DFT results

Formula  Case  Method  Remark  Domain-wall energy per unit length (negative when stripes are favoured) [meV/Å]  DW width, steepest-gradient estimate between rows [Å]  max. polar off-centering between DWs divided by the monodomain value
uncharged 180° domain wall in an NbOI2-type monolayer of NbOClBr (Cl above, Br below)  started between two pairs of chains, two walls per 4 cells  DFT-LDA  not checked against measurements; the wall may be at a saddle, and functionals differ widely  0.02  4.1  1